DFT results

HSE (33% exact exchange) with PBEsol spin-orbit shift run on CuI:Li (20% CuBr, [Li] = 10^16.5 cm⁻³, growth temperature 200 °C, anion share 0.9) finished: acceptor level above the valence band maximum = 0.167 eV
HSE (33% exact exchange) run on GaN grown in a hydrogen ambient (10^0 bar, 1090 °C, anion share 1) with Mg at a doping level of 10^15.3 cm⁻³ and given a post-growth anneal at 950 °C (remark: hydrogen from H2 or its compound with the anion, whichever gives it the lower chemical potential) finished: acceptor level above the valence band maximum = 0.461 eV
HSE06 with charged-cell correction run on 4H polytype of SiC containing 10^20.7 Al dopant atoms/cm³ after 2200 °C growth in a 10^−4 bar hydrogen ambient with anion share 1 followed by annealing at 1250 °C (remark: hydrogen from H2 or its compound with the anion, whichever gives it the lower chemical potential) finished: acceptor level above the valence band maximum = 0.213 eV
VASP (PBEsol) run on crystal of ZnO grown under hydrogen at 10^0 bar, anion share 0.8 and a temperature of 700 °C, with lithium doping of 10^18 per cm³ (remark: hydrogen from H2 or its compound with the anion, whichever gives it the lower chemical potential) finished: acceptor level above the valence band maximum = 0.234 eV
VASP (PBEsol with hybrid band edges) run on cubic AlN:Mg (N_Mg = 10^16.2 cm⁻³, T_growth = 1200 °C, anion share = 1) finished: acceptor level above the valence band maximum = 0.444 eV
HSE (33% exact exchange) run on GaN incorporating 2% AlN and 10^15.2 magnesium atoms per cm³, grown at 950 °C with anion share 1 under a hydrogen pressure of 10^0 bar and subsequently heat-treated at 950 °C (remark: hydrogen from H2 or its compound with the anion, whichever gives it the lower chemical potential) finished: acceptor level above the valence band maximum = 0.470 eV
Our DFT code (r²SCAN) run on Cu2O grown in a hydrogen ambient (10^0 bar, 910 °C, anion share 1) with Na at a doping level of 10^18 cm⁻³ and given a post-growth anneal at 600 °C (remark: hydrogen from H2 or its compound with the anion, whichever gives it the lower chemical potential) finished: acceptor level above the valence band maximum = 0.145 eV, log10 of the compensating charge concentration in cm⁻³ = 16.3
VASP (PBEsol with hybrid band edges) run on GeO2, doped with 10^18 cm⁻³ Al, grown at 800 °C with anion share 1 and 10^0 bar of hydrogen, annealed at 750 °C (remark: hydrogen from H2 or its compound with the anion, whichever gives it the lower chemical potential) finished: acceptor level above the valence band maximum = 0.313 eV